| compound | system | functional | remark | result |
|---|---|---|---|---|
| 4H-carborundum | interstitial F next to a vanadium-on-Si substitution, 4H polytype, charge -1, spin 1/2, on the hexagonal site of Si, about Cs symmetry, nucleus: C with 3 Si at 1.85 to 1.87 Å and 1 V at 1.99 Å, 1.99 Å from the atom with the most spin | HSE | a mean over unlike nuclei or directions | isotropic ¹³C hyperfine coupling a -16.3 MHz; axial ¹³C hyperfine coupling b (A∥ = a + 2b) -1.29 MHz; net spin on the atom (in its Voronoi cell) -0.002 electrons; net s spin on the atom (in its PAW sphere) -0.003 electrons; net p spin on the atom (in its PAW sphere) -0.013 electrons |
| cubic diamond (carbon) | Co on a lattice site, charge -1, spin 1, about C3v symmetry, nucleus: C with 4 C at 1.54 to 1.56 Å, 2.94 Å from the atom with the most spin, mean of 3 alike | PBEsol on HSE06 geometries | - | isotropic ¹³C hyperfine coupling a 5.10 MHz; axial ¹³C hyperfine coupling b (A∥ = a + 2b) 0.40 MHz; net spin on the atom (in its Voronoi cell) 0.012 electrons |